Li2SrSe2 (space group P-3m1), (11-20) surface, 6.4 Å film; r²SCAN; electron affinity 2.0 eV
In₂AlN₂As (space group Imm2, no. 44), (100) slab, 7.3 Å thick film; r2SCAN+SOC; electron affinity 4.3 eV
ZrS2Br2, Sb substituting for S (site 1 of 2) in a sheet, 25% Sb; r2SCAN+rVV10 (remark: doubtful); electron affinity 5.2 eV
SrCuCo₂F₈ (space group Cmmm, no. 65), (100) slab, 10.2 Å thick film; HSE06; electron affinity 4.9 eV